compound & symmetry & functional & result \\
\hline
SrCaSi2N4 & Pc & DFT (r2SCAN) & formation energy per atom -1.37 eV/atom \\
Eu2VO4 & I4/mmm & r2SCAN+rVV10 & K$_0$ 170 GPa \\